Calculated properties

L12 Ni₃Co | r²SCAN | formation energy per atom 0.02 eV/atom